Simulation summary

Within PBE+rVV10L, rhombohedral OsNbLi₂O₆ (No. 146) (-2.4% biaxial strain parallel to (0001)) is found to have a DOS within ~0.2 eV of EF of 0.613 states/eV per atom.

Within r2SCAN+rVV10, monoclinic ordered NiSi₀.₂₅Ge₀.₇₅ (No. 6) (under +2.4% shear between [001] and [010]) is found to have a DOS within ~0.2 eV of EF of 0.272 states/eV per atom.

Within PBEsol, orthorhombic Al₃Ni₃Zr₂Hf (No. 38) (+2.25% biaxial strain parallel to (001)) is found to have a DOS within ~0.2 eV of EF of 0.511 states/eV per atom, an E_strain of 11.54 meV per atom and a mean in-plane stress (negative in compression) of 5.028 GPa.

trigonal NiPtGe (No. 156) was studied in PBE, where its DOS within ~0.2 eV of EF equals 0.469 states/eV per atom, its Drude plasma energy ħω_p averaged over directions equals 4.945 eV, its basal-plane Drude plasma energy ħω_p equals 5.154 eV, its Drude plasma energy ħω_p along the c axis equals 4.500 eV, its bulk resistivity × MFP, directional mean equals 11.67 10⁻¹⁶ Ω m² and its basal-plane ρλ equals 11.46 10⁻¹⁶ Ω m².